HSE06 gives a neutral B-on-Ga antisite (3-fold site) in GaB3N2P2 [Cm] (32-atom cell, from the pure elements) (remark: doubtful: it includes the strain energy of another functional's geometry) an energy of formation of -0.03 eV.